## SrMgZn [P-6m2]
PBEsol results
energy of formation: -0.08 eV/atom

## TaNb<sub>2</sub>Al [P4/mmm]
r²SCAN results
energy of formation: -0.20 eV/atom

## HfNbSeSTe<sub>2</sub> [P1]
r2SCAN+rVV10 results
remark: doubtful: it includes the strain energy of another functional's geometry
energy of formation: -1.03 eV/atom

## ordered In<sub>0.25</sub>Al<sub>0.125</sub>Ga<sub>0.625</sub>P<sub>0.75</sub>Sb<sub>0.25</sub> [Cm]
vdW-DF2 results
remark: doubtful: it includes the strain energy of another functional's geometry
energy of formation: -0.21 eV/atom

## MnW<sub>3</sub>Fe<sub>2</sub>B<sub>4</sub> [Amm2]
PBEsol results
energy of formation: -0.43 eV/atom

## SnGe3Pb3C3 [R3m]
r2SCAN+rVV10 results
energy of formation: 1.09 eV/atom

## Be<sub>3</sub>ZnTe<sub>3</sub>S [R3m]
PBEsol results
energy of formation: -0.45 eV/atom

## Ba<sub>2</sub>NiCu [R3m]
PBEsol results
energy of formation: -0.01 eV/atom

## CsGaCl<sub>3</sub> [P-1]
r²SCAN results
remark: doubtful: it includes the strain energy of another functional's geometry
energy of formation: -1.74 eV/atom

## TaNb3Ni16Al4 [P-43m]
HSE06 results
energy of formation: -0.21 eV/atom

## FeRu<sub>5</sub>Sn<sub>6</sub> [C2/m]
r²SCAN results
remark: doubtful: it includes the strain energy of another functional's geometry
energy of formation: -0.05 eV/atom

## Nb<sub>3</sub>MoAl<sub>4</sub> [I4mm]
SevenNet-l3i5 (machine-learned potential) results
energy of formation: -0.26 eV/atom